DFT results

formula; symmetry; case; method; result
Co3Cr3Te2O16; Cm; -; r2SCAN+U shifted to the HSE06 gap; "refractive index at 589 nm 2.23; birefringence at 589 nm 1.898"
PtIrO4; Cmmm; -; r²SCAN; Curie Weiss temperature 4.6 K
Nb2Mn3Ru intermetallic; C2, monoclinic; -; r²SCAN; "plasma frequency 1.97 eV; rms Fermi velocity 1.47 ×10⁵ m/s; resistivity times mean free path 20.4 ×10⁻¹⁶ Ω m²; lowest plasma frequency 1.66 eV; highest plasma frequency 2.13 eV; resistivity times mean free path along best axis 17.7 ×10⁻¹⁶ Ω m²"
strontium calcium manganese fluoride SrCaMnF6; P312, trigonal; -; r2SCAN+SOC; "orbital moments (spins along c, Mn) 0.002 μB; orbital moments (spins along [1 −1 0], Mn) 0.002 μB"
Y2Mn2B2C; C2/m, monoclinic; -; r2SCAN+SOC; "orbital moments (spins along [0.92 0 1], Y) -0.002 μB; orbital moments (spins along [0.92 0 1], Mn) 0.024 μB; orbital moments (spins along [−0.11 0 1], Y) -0.004 μB; orbital moments (spins along [−0.11 0 1], Mn) 0.002 μB"
rhodium fluoride RhF3; R-3c, rhombohedral; H in an interstitial position, at the allowed chemical potentials that minimize its formation energy; r2SCAN with HSE06 band edges; formation energy with Fermi level at valence band top (charge -1) 4.43 eV
lanthanum copper magnesium sulfide LaCuMg2S4; Cmcm, orthorhombic; holes in the valence band; HSE06+SOC; "highest power factor over relaxation time (600 K) 20 ×10¹⁰ W/(m K² s); highest power factor over relaxation time (900 K) 33 ×10¹⁰ W/(m K² s)"
magnesium cobalt iridium arsenide Mg2CoIrAs2; Ibam, orthorhombic; -; r²SCAN; "field gradient Vzz (Ir) -0.30 ×10²¹ V/m²; field gradient's asymmetry (Ir) 0.98; quadrupole coupling size (Ir) 5.91 MHz; highest NQR line (Ir) 3.40 MHz"
IrB; Cmcm; -; r²SCAN; "field gradient Vzz (Ir) 41.3 ×10²¹ V/m²; field gradient's asymmetry (Ir) 0.06; quadrupole coupling size (Ir) 815 MHz; highest NQR line (Ir) 408 MHz"
gallium telluride GaTe; R-3m, rhombohedral; -; HSE06+SOC; undoped Seebeck coefficient with scattering by density of states (300 K) 538 μV/K
SrAuZn intermetallic; P-6m2, hexagonal; -; r²SCAN; "quadrupole coupling size (Au) 339 MHz; highest NQR line (Au) 169 MHz"
Ti2O(PO4)2; P-1, triclinic; temp. 600 K; r²SCAN; "frequency below which heat is carried (50%) 65 cm-1; frequency below which heat is carried (90%) 360 cm-1"